Computed values

substitutional Mg at the Nb site 3.3 Å below the Si-terminated NbSi₂(101̄2) surface; rev-vdW-DF2 (remark: this method missed its lab check on pure metals); substitution energy of Mg for Nb relative to bulk Mg and bulk Nb 2.49 eV; E_segr from a like site at 4.1 Å depth to this site (negative if exothermic) -0.34 eV
the reaction CH2OH* → CHOH* + H* on Si-terminated C49-TiSi2(021) (axes a < c < b); rev-vdW-DF2; stretched C-H bond length in the TS geometry (bond breaking) 1.60 angstrom; abs(ν_imag) at the TS, rigid slab 1002 1/cm; q_Bader(ads) at the TS -1.16 e; ΔE_ZPE‡ for the forward reaction -0.18 eV
In₂O₃ in the amorphous state, In atom (neighbours O at 2.11, 2.15, 2.17, 2.21 and 2.25 Å; H at 1.93 Å; nearest metal In at 3.23 Å; 1.93 Å from the defect) at an O vacancy holding two H (charge +2; as one H on metal and a hydroxyl; the missing O was bonded to 4 In; nearest metals In at 1.9 Å, In at 2.2 Å, In at 2.3 Å, In at 2.5 Å and In at 3.7 Å); HSE06 on r²SCAN geometries (remark: such values missed their lab check, which had only other elements; a learned potential made the glass); nuclear quadrupole interaction constant C_Q(¹¹⁵In) 88 MHz; asymmetry parameter η of the electric field gradient tensor 0.87
N2 adsorbed on Mo/N-terminated β-Mo2N(001); r²SCAN+rVV10//rev-vdW-DF2 (remark: the same calculation in rev-vdW-DF2 missed its lab check on binding energies); adsorption free energy in the harmonic approximation at 200 °C and 10 Pa -0.29 eV; adsorption free energy in the harmonic approximation at 300 °C and 10 Pa -0.04 eV; adsorption free energy in the harmonic approximation at 400 °C and 10 Pa 0.21 eV
amorphous InGaZnO4 (cooled at 270 K/ps), In atom (bonded to 4 O; to 5 O without the defect; 2.70 Å from the defect) at an O vacancy holding one H (charge +1; as H on metal; the missing O was bonded to 1 In, 1 Ga and 2 Zn; nearest metals Ga at 1.9 Å, Zn at 2.4 Å, Zn at 2.5 Å, In at 2.8 Å and Ga at 3.3 Å); LAK on r²SCAN geometries (remark: such values missed their lab check, which had only other elements; a learned potential made the glass); nuclear quadrupole interaction constant C_Q(¹¹⁵In) -470 MHz
CH₃N* → CH₃* + N* on Si-terminated HfSi(210) (b < c < a); RPBE//rev-vdW-DF2; activation energy (Ea) relative to the adsorbed reactant state 1.73 eV
the first intermediate in the aqueous cleavage of the Si-N bond of Si(NHSiH3)(NH2)2-NHSiH3 (a cluster model of silicon nitride) by H3PO4, 3 further explicit waters, etchant at 1 mol/L, associative path; at this point: adduct; B3LYP-D4/C-PCM; r(Si–N_leaving) 1.756 angstrom; internuclear separation R(Si–O) of the new bond 1.805 angstrom; angle of the new bond relative to the bond to the leaving group 90 °
a-InGaZnO (In:Ga:Zn = 3:2:1), In atom (neighbours O at 2.05, 2.06, 2.07 and 2.08 Å; nearest metal Zn at 3.11 Å; 4.8 Å from the defect) at an O vacancy (charge +1; the missing O was bonded to 1 In and 2 Ga; nearest metals Ga at 1.8 Å, Ga at 2.1 Å, In at 2.6 Å, Ga at 3.3 Å and Zn at 3.6 Å); r2SCAN meta-GGA (remark: not checked against measurements; a learned potential made the glass; it may ionize in a larger cell; this method's Ga and In couplings were 30 to 70% too small in two measured radicals; the isotropic part lacks core polarization; this form is never the stable one in HSE06); A_iso(¹¹⁵In) 131 MHz; ¹¹⁵In HFCC (smallest-magnitude principal component) 129 MHz; ¹¹⁵In A-tensor principal value (middle by absolute value) 129 MHz; largest-magnitude principal value of the ¹¹⁵In hyperfine tensor 134 MHz
β-gallium sesquioxide, As substituting for O (As_O), charge 0, spin 1/2, on the O site with 3 Ga at a mean 1.91 Å, about Cs symmetry, nucleus: O with 3 Ga at 1.84 to 1.96 Å, 3.2 Å from the atom with the most spin, mean of 2 alike; DD-PBE0 on HSE06 geometries (remark: this charge is never the stable one); ¹⁷O Fermi contact term -21.9 MHz; b(¹⁷O) in A∥ = a + 2b -4.08 MHz; ¹⁷O quadrupolar coupling constant CQ 6.69 MHz; spin-up minus spin-down electron count in the atom's Voronoi cell 0.030 electrons
cleavage of the Zr–O bond by aqueous F⁻ in the Zr(OH)₂F-OZr(OH)₃ cluster model of ZrO₂, 1 M etchant, 3 more waters treated explicitly, bond from the metal to the incoming group forms first; ωB97M-V/SMD//B3LYP-D4 (remark: this method missed its lab check; includes the metal's uptake of water; the metal may hold too few waters; forms with a further bridge, which can be much lower, were left out); electronic energy of the reactant complex relative to the isolated reactants -124.4 kJ/mol; TS1 electronic energy relative to infinitely separated reactants (Zr-F bond forming, H transferring) -99.7 kJ/mol; ΔEel of the intermediate vs. separated reactants (scissile bond intact, new non-aqua ligand on the metal) -195.3 kJ/mol; electronic energy ΔE of the second TS (rupture of the Zr–O bond) measured from the separated reactants -144.9 kJ/mol; product complex (PC) electronic energy relative to infinitely separated reactants -148.6 kJ/mol
(101̄2) twin interface in TaN (WC type); r2SCAN meta-GGA; r_void,max (void center to nearest nucleus) 2.19 angstrom
tetragonal (P42/nmc) ZrO2 with Ti on 12.5% of the cation sites, stress-free, one quasi-random Zr28Ti4O64 cell; HSE06 hybrid DFT (remark: not checked against measurements; the tetragonal cell is distorted, and is tetragonal only on average); mean electronic dielectric constant 4.80
magnesium substituted for lithium at the 180° domain wall on the (112̄0) plane of LiNbO₃ (space group R3c), Y wall, defect charged +1, at (0.25, 0.25, 0.25) of the rhombohedral cell of the unpolarized parent, 82 Å² of wall for each defect; r²SCAN+rVV10 (remark: not checked against measurements; uncorrected for its images' field, which can attract the wall); trapping energy of the defect at the domain wall, positive if attractive 0.002 eV; abs(E_domain 1 − E_domain 2) of the defect 0.000 eV
the reaction AlBrI2* → AlI2* + Br* on Al-terminated Al3Ta(110); harmonic transition-state theory on r²SCAN+rVV10//rev-vdW-DF2 (remark: the same calculation in rev-vdW-DF2 missed its lab check on barriers); log10 of the forward rate constant in s⁻¹ at 200 °C 7.9; log10 of the forward rate constant in s⁻¹ at 300 °C 8.7; log10 of the forward rate constant in s⁻¹ at 400 °C 9.3; log10 of the reverse rate constant in s⁻¹ at 300 °C, per site at unit coverages 11.5; log10 of the reactive sticking coefficient at 300 °C 0.0
Ir(111) (clean surface), Cl atom (in Cl3Si; bonded to Si, and to Ir of the surface) of reacted Si2Cl6 (split into Cl2Si (on Ir), Cl3Si (on Ir) and Cl (on Ir)), adsorption density 0.98 nm⁻²; PBEsol ΔSCF on r²SCAN+rVV10 geometries (remark: its lab check passed, but had no case like this; other products may be lower); chlorine 2p3/2 electron binding energy below the Fermi level after calibration against a single experimental peak 198.85 eV
N₂O(ads) on clean Mo(110), adsorbed as the whole molecule, 0.89 per square nanometre; r²SCAN+rVV10 (remark: a lower site may have been missed; at best metastable, as a reacted form is lower in r2SCAN+rVV10); shortest N_ads–Mo_surf bond distance 2.08 angstrom; shortest O_ads–Mo_surf bond distance 2.02 angstrom; largest Δd(N-O) on adsorption 0.278 angstrom; largest change in N-N bond length on adsorption 0.239 angstrom
Ru at the Σ5 (210)[001] symmetric tilt grain boundary in fcc Cu, substituting for Cu 1.7 Å from the boundary plane, one solute atom per 0.86 nm²; r2SCAN meta-GGA (remark: this method missed its lab check); ΔE_seg (bulk Cu substitutional reference, negative = exothermic segregation) -0.01 eV
amorphous SiO2 with 4.1 OH per nm², etch step (*O)SiF3 + HF(g) → *OH + SiF4(g) (HF breaking the last Si-O back bond; once the site has reacted with 2 HF), at a site where one Si atom starts bonded to F at 1.57, F at 1.57, F at 1.57, O at 1.59 Å, 1.45 nm² cell; rev-vdW-DF2//r²SCAN+rVV10 (remark: r2SCAN+rVV10 missed its lab check on barriers; one patch of a glass that a learned potential made; one site of one small amorphous model; the surface is metastable, as it has a lower form); activation barrier relative to the adsorbed state 1.41 eV; energy of the TS referenced to the separated reactants 0.68 eV; reverse activation barrier relative to the adsorbed products 0.91 eV
reaction H₂O + Ge(OH)₂(OGeH₃)₂ → GeH₃(OH) + Ge(OH)₃(OGeH₃) in aqueous solution, 1 M in pure H2O, no dissociation, no explicit solvent waters; ωB97M-V/C-PCM//B3LYP-D4 (remark: checked against only a few measurements); reaction Gibbs energy ΔrG at 25 °C -4.0 kJ/mol
reaction TiCp2* → Ti(Cp)* + (Cp)* on Al-terminated Al3Ti(110); optB88-vdW//rev-vdW-DF2 (remark: the same calculation in rev-vdW-DF2 missed its lab check; a bond is so stretched that an adsorbate may be little more than its pieces); activation energy (Ea) relative to the adsorbed reactant state 0.08 eV
H diffusion toward the bulk at the Pt(111) surface, hydrogen coverage 2.1 nm⁻², from the most favorable site on the surface to the most favorable one at most 2.15 Å beneath it; BEEF-vdW on rescaled rev-vdW-DF2 geometries; overall ΔE‡ (no ZPE correction) 0.87 eV
the reaction Al(iPr-amd)Cl2* → Al(iPr-amd)Cl* + Cl* on Al/Co-terminated CoAl(110), iPr-amd: N,N'-diisopropylacetamidinate; harmonic transition-state theory on RPBE//rev-vdW-DF2 (remark: the program warned about an electronic state); log10 of the reverse rate constant in s⁻¹ at 300 °C, per site at unit coverages -2.5
gas-phase ion-pair formation e⁻ + MoOCl(OMe) → MoOCl⁻ + OCH3⁺ (rearranged) + e⁻; B2GP-PLYP-D3(BJ)//ωB97X-D3(BJ) (remark: not checked against measurements; a ground state's spin is unsure); thermodynamic threshold energy at 0 K 9.93 eV
gaseous Rh(MeCp)(chd), chd: 1,3-cyclohexadiene; PBE0-D3(BJ); total dipole moment 0.49 D; highest occupied molecular orbital (HOMO) level -5.53 eV; calculated E_LUMO − E_HOMO 5.29 eV; ZPVE 622.9 kJ/mol; standard absolute entropy, 298 K 451 J/(mol K)
gas-phase dissociative electron attachment e⁻ + MeSH → CH2SH⁻ + H, parent molecule: methanethiol; CCSD(T)//ωB97X-D3(BJ) (remark: not checked against measurements); thermodynamic threshold energy at 0 K 3.47 eV
bare monoclinic HfO2(-111), ordered monolayer of the phosphonic acid C6H6F9O3P (R-PO(OH)2 → RPO3H* + H*, R = 1H,1H,2H,2H-perfluorohexyl, H* on a surface anion), 3.44 molecules per nm², 3 per cell; optB88-vdW on rev-vdW-DF2 geometries (remark: not checked against measurements); per-molecule reaction energy ΔEr (from the uncoated surface and gaseous reactant, ΔEr < 0 favorable) -3.99 eV
gas-phase dissociative ionization e⁻ + AuMe3(PMe3) → AuMe2(PMe3)⁺ + CH3 + 2 e⁻; ωB97M-V//ωB97X-D3(BJ) (remark: not checked against measurements); thermodynamic threshold energy at 0 K 8.30 eV
shorted FeCAP made of (001)-oriented Pca21 Hf₀.₅Zr₀.₅O₂ and Mo(110) electrodes, 8 cation planes thick, ordered alloy, bcc Mo strained to fit the film, abrupt single-domain model, polarization counted from cubic fluorite, polarized from bottom to top, with one O moved from the film's outermost layer into the electrode at the bottom interface, one per 79 Å², neutral cell; LDA on r²SCAN+rVV10 geometries (remark: not checked against measurements; the moved atom left the layer that it was put in; an unfinished lab check has two electrodes in the wrong order); E(O moved into electrode) − E(O on its original site) 2.12 eV
a-InGaZnO (In:Ga:Zn = 3:1:2), In atom (bonded to 5 O at 2.04 to 2.32 Å), quenched structure 5, no defects; HSE06 on r²SCAN geometries (remark: such values missed their lab check, which had only other elements; a learned potential made the glass; the sign means little, as η is near 1); nuclear quadrupole interaction constant C_Q(¹¹⁵In) -136 MHz
corundum (aluminum(III) oxide), Sb substituting for Al (Sb_Al), charge state +2, free-carrier scattering neglected, defect concentration 1 × 10²⁰ cm⁻³, directionally averaged; r²SCAN + T-matrix and Boltzmann transport (remark: this method missed its lab check on dopants that give free carriers); κL (300 K, defect mass perturbation only) 30.1 W m-1 K-1
4H-SiC(0001) that is otherwise covered with H, reaction SiH3* → SiH2* + H* (decomposition of an adsorbed fragment; the group's H moves to a surface Si atom that is two bonds from its site) at two neighbouring top atoms (Si-SiH3 and bare Si), surface cell area 0.98 nm²; transition-state theory on RPBE//r²SCAN+rVV10 (remark: r2SCAN+rVV10 missed its lab check on barriers); log₁₀ of the first-order rate constant for barrier crossing at 1100 °C, in s⁻¹ 11.4; log₁₀ of the first-order rate constant for barrier crossing at 1350 °C, in s⁻¹ 11.7; log₁₀ of the first-order rate constant for barrier crossing at 1600 °C, in s⁻¹ 11.8
perovskite BaTiO3 with 7 Zr for Ti in 8 formula units, one quasi-random cell, stress-free, space group P1, pseudocubic axes a ≤ b ≤ c; r²SCAN+rVV10 (remark: not checked against measurements; functionals disagree on whether it's polar; its symmetry isn't settled; includes local shifts around the defects); mean Ti polar displacement ⟨ua⟩ 0.040 angstrom; mean polar off-centring of titanium along the b axis 0.039 angstrom; average polar displacement of Ti along c 0.040 angstrom